Simulation summary

Task: estimate the r2SCAN result for BaRh₂Zn₂ in #139.
Answer: ⟨V_Bader⟩(Ba) 24.7 Å³, ⟨V_Bader⟩(Rh) 21.9 Å³ and ⟨V_Bader⟩(Zn) 16.5 Å³

Q: What does r2SCAN give for GaNa₅O₄ in #61?
A: The ⟨V_Bader⟩(Na) is 9.1 Å³, the ⟨V_Bader⟩(Ga) is 9.2 Å³ and the ⟨V_Bader⟩(O) is 20.2 Å³.

Q: What does r2SCAN give for IrNiS₄V in #74?
A: The ⟨V_Bader⟩(Ni) is 12.8 Å³, the ⟨V_Bader⟩(Ir) is 15.4 Å³, the ⟨V_Bader⟩(V) is 9.3 Å³ and the ⟨V_Bader⟩(S) is 19.7 Å³.

Task: estimate the r2SCAN result for Au₁₀BaSn in #47.
Answer: ⟨V_Bader⟩(Ba) 24.7 Å³, ⟨V_Bader⟩(Au) 20.8 Å³ and ⟨V_Bader⟩(Sn) 24.8 Å³

Q: What does r2SCAN give for CaIrSb₂ in #129?
A: The ⟨V_Bader⟩(Ca) is 13.8 Å³, the ⟨V_Bader⟩(Ir) is 22.5 Å³ and the ⟨V_Bader⟩(Sb) is 29.2 Å³.

Q: What does r2SCAN give for Au₃BaSn in #129?
A: The ⟨V_Bader⟩(Ba) is 27.0 Å³, the ⟨V_Bader⟩(Au) is 26.6 Å³ and the ⟨V_Bader⟩(Sn) is 22.0 Å³.

Task: estimate the r2SCAN result for Rh₉Ta₂V in #123.
Answer: ⟨V_Bader⟩(Ta) 12.1 Å³, ⟨V_Bader⟩(V) 9.2 Å³ and ⟨V_Bader⟩(Rh) 15.1 Å³

Q: What does r2SCAN give for Ca₃In in #194?
A: The ⟨V_Bader⟩(Ca) is 20.0 Å³ and the ⟨V_Bader⟩(In) is 76.3 Å³.

Task: estimate the r2SCAN+rVV10 result for TaVSe3 in C2/m.
Answer: ⟨V_Bader⟩(Ta) 14.2 Å³, ⟨V_Bader⟩(V) 10.5 Å³ and ⟨V_Bader⟩(Se) 26.8 Å³

Task: estimate the r2SCAN result for K3Ac2BiO6 in C2/m.
Answer: ⟨V_Bader⟩(K) 20.1 Å³, ⟨V_Bader⟩(Bi) 19.7 Å³, ⟨V_Bader⟩(Ac) 22.5 Å³ and ⟨V_Bader⟩(O) 17.5 Å³

Q: What does r2SCAN give for BiGaNi₂Ti₂ in #122?
A: The ⟨V_Bader⟩(Ti) is 11.2 Å³, the ⟨V_Bader⟩(Ni) is 16.8 Å³, the ⟨V_Bader⟩(Ga) is 17.9 Å³ and the ⟨V_Bader⟩(Bi) is 26.2 Å³.

Q: What does r2SCAN give for Ir₂Nd in #227?
A: The ⟨V_Bader⟩(Nd) is 17.2 Å³ and the ⟨V_Bader⟩(Ir) is 19.4 Å³.

Q: What does r2SCAN+U give for F₆Fr₂Mn in #225?
A: The ⟨V_Bader⟩(Fr) is 39.5 Å³, the ⟨V_Bader⟩(Mn) is 6.2 Å³ and the ⟨V_Bader⟩(F) is 15.6 Å³.

Q: What does r2SCAN+rVV10 give for Bi₄In₂Sr₃ in #58?
A: The ⟨V_Bader⟩(Sr) is 21.6 Å³, the ⟨V_Bader⟩(In) is 29.1 Å³ and the ⟨V_Bader⟩(Bi) is 49.3 Å³.

Q: What does r2SCAN+rVV10 give for As₅Ba₈Se in #82?
A: The ⟨V_Bader⟩(Ba) is 28.9 Å³, the ⟨V_Bader⟩(As) is 42.9 Å³ and the ⟨V_Bader⟩(Se) is 40.5 Å³.

Q: What does r2SCAN+rVV10 give for AgCl₆InNa in #149?
A: The ⟨V_Bader⟩(Na) is 9.3 Å³, the ⟨V_Bader⟩(Ag) is 16.3 Å³, the ⟨V_Bader⟩(In) is 13.5 Å³ and the ⟨V_Bader⟩(Cl) is 30.1 Å³.

Q: What does r2SCAN+rVV10 give for α-TeI in P-1?
A: The ⟨V_Bader⟩(Te) is 33.9 Å³ and the ⟨V_Bader⟩(I) is 44.1 Å³.

Q: What does r2SCAN give for Pd₉Y₂Zn in #123?
A: The ⟨V_Bader⟩(Y) is 13.1 Å³, the ⟨V_Bader⟩(Pd) is 17.6 Å³ and the ⟨V_Bader⟩(Zn) is 11.5 Å³.

Task: estimate the r2SCAN result for M'-O₄TaYb.
Answer: ⟨V_Bader⟩(Yb) 11.7 Å³, ⟨V_Bader⟩(Ta) 9.3 Å³ and ⟨V_Bader⟩(O) 12.6 Å³

Task: estimate the r2SCAN result for Pt₂SiZr in #63.
Answer: ⟨V_Bader⟩(Pt) 20.4 Å³, ⟨V_Bader⟩(Zr) 13.0 Å³ and ⟨V_Bader⟩(Si) 10.6 Å³

Task: estimate the r2SCAN result for Cr₂Si₆Ta in #21.
Answer: ⟨V_Bader⟩(Ta) 13.2 Å³, ⟨V_Bader⟩(Cr) 10.3 Å³ and ⟨V_Bader⟩(Si) 13.4 Å³

Task: estimate the r2SCAN result for ScAg3 in Pmmn.
Answer: ⟨V_Bader⟩(Sc) 11.3 Å³ and ⟨V_Bader⟩(Ag) 20.3 Å³

Task: estimate the r2SCAN result for Ca6ZnIn in I4/mmm.
Answer: ⟨V_Bader⟩(Ca) 29.0 Å³, ⟨V_Bader⟩(Zn) 46.8 Å³ and ⟨V_Bader⟩(In) 56.5 Å³

Q: What does r2SCAN+rVV10 give for As₂Cd in #92?
A: The ⟨V_Bader⟩(Cd) is 24.7 Å³ and the ⟨V_Bader⟩(As) is 28.2 Å³.